SiO2 on Si(001) (model 3), Si vacancy (charge +1; spin moment 1 μB; 0.6 Å into the Si from the interface; nearest its centre are O at 1.8 Å, Si at 1.8 Å and O at 1.8 Å) in a stack by PBEsol on HSE06 geometries (remark: atoms' shifts narrowly missed their lab check; one small model of the interface; includes a wider rearrangement of the stack; atoms move off their sites; not converged with the cell's size) -> initial-state Si 2p binding-energy shift caused by the defect (one atom 3.1 Å from the defect's centre, the higher in value of 2 sorts there) 0.47 eV, initial-state O 1s binding-energy shift caused by the defect (one atom 3.4 Å from the defect's centre) 0.39 eV, initial-state O 1s binding-energy shift caused by the defect (one atom 3.6 Å from the defect's centre) 0.34 eV, initial-state O 1s binding-energy shift caused by the defect (one atom 3.7 Å from the defect's centre) 0.35 eV, initial-state Si 2p binding-energy shift caused by the defect (one atom 3.7 Å from the defect's centre, the lower in value of 2 sorts there) 0.20 eV, initial-state Si 2p binding-energy shift caused by the defect (one atom 3.7 Å from the defect's centre, the higher in value of 2 sorts there) 0.26 eV